Crystal & Space group & Method & Result \\
\hline
yttrium rhodium telluride Y₅RhTe₄ & I4/mmm & r2SCAN+rVV10 & tellurium 5p occupation number per atom 4.5; tellurium 5p band centre (filled states only, Fermi level at zero) -4.16 eV \\
ZnWO4 & P2/c & r2SCAN+SOC & SOC-induced valence-band spin splitting 0.00 meV; valence-band linear Rashba/Dresselhaus spin-splitting coefficient 0.00 eV Å; spin splitting of the conduction band 0.00 meV; spin-splitting strength α in the conduction band 0.00 eV Å \\
Ca-Au-Al compound Ca₃AuAl₃ & C2/m & DFT-r2SCAN & interband ε_2 at 3 eV 7.4; interband ε_2 at 5 eV 5.0 \\
C₄H₆N₄O₃S₂ & P1̄ & r2SCAN+rVV10 shifted to the HSE06 gap & refractive index for 589 nm light polarised at an angle of 48° to the b-axis 1.58; RI at 589 nm (vibration direction 50° from a) 1.92; 589 nm refractive index for polarization 36° off the c-axis 1.99 \\
lithium cobalt fluoride Li₄CoF₇ & Imm2 & r2SCAN+U & Néel point 1.3 K; mean-field critical temperature 3.5 K; Θ_CW -9.6 K; total magnon bandwidth W_mag 0.84 meV; maximum magnon velocity 0.52 km/s; lowest magnon propagation speed 0.01 km/s \\
Ca-Au-Al compound CaAu₃Al₃ & P2₁/m & DFT-r2SCAN & cell volume per atom 19 A^3/atom \\
PbMnVCl6 & P-31c & r2SCAN+U+rVV10 & magnetic moment 0.0 μB per atom \\
Lu-Sc-In compound LuScIn & P6₃/mmc & DFT-r2SCAN & volume-normalized absorption cross section of a small nanosphere in water (400–700 nm) 20 μm²/μm³; volume-normalized absorption cross section of a small nanosphere in water (700–1350 nm) 4.6 μm²/μm³ \\